DFT results

We ran DFT (r2SCAN) on Zr3TaC2N2 (R-3m) (+2% biaxial strain in the (0001) plane) and found that its density of electronic states g(E) within roughly 0.2 eV on either side of the Fermi level is 0.294 states/eV per atom, its energy difference ΔE with respect to the unstrained lattice is 15.26 meV per atom and its mean in-plane normal stress in the tension-positive convention is 9.997 GPa.
When SiTe2 (No. 205) (uniaxial [111] strain of -1.6%) is calculated with hybrid DFT (HSE06), the calculated bandgap energy is 0.0 eV.
We ran WC on GaHf2C (No. 160) (external pressure of 2 GPa) and found that its average band velocity magnitude at E_F is 5.828 10⁵ m/s.
When Ti2N2S (P-3m1) is calculated with DFT (r2SCAN), the cell volume per atom is 12 Å3/atom.
When MgBa5 (No. 189) is calculated with HISS (remark: without LO-TO splitting), the highest phonon wavenumber at q = 0 (without LO–TO splitting) is 86 cm-1.
When GaAl3SbAs3 (P3m1) (+1.2% biaxial strain in the (0001) plane) is calculated with GFN1-xTB (tight binding), the cell volume per atom is 24 Å3/atom.
We ran DFT (r2SCAN) on YGeTaO6 (No. 149) (-3% (0001) biaxial strain) and found that its cell volume per atom is 12 Å3/atom.
When HfO2 (No. 205) is calculated with DFT (PBEsol) (remark: doubtful: two programs disagree under PBEsol), the harmonic mean of the directional hole effective masses is 2.188 mₑ.
When double perovskite InNaCs2Br6 is calculated with DFT (PBEsol), the VRH shear modulus G is 9.58 GPa, the polycrystalline Young's modulus (Hill) is 24.51 GPa, the C11 is 37.09 GPa, the C12 is 9.20 GPa and the C44 is 7.42 GPa.
We ran DFT (r2SCAN) on Cd7Se3Te4 (No. 160) (+3.6% [1-100]/[0001] shear strain) and found that its nearest-neighbor distance averaged over all atoms is 2.727 Å, its shortest Te nearest-neighbour distance is 2.797 Å and its maximum distance from Te to its first-shell neighbors is 2.840 Å.
We ran mBEEF on Al4B2N4AsP (No. 8) (keeping the Ga4B2N4AsP lattice) and found that its harmonic mean of the directional hole effective masses is 0.434 mₑ.
We ran BEEF-vdW on IrFeCaGe2 (No. 119) and found that its calculated bandgap energy is 0.0 eV.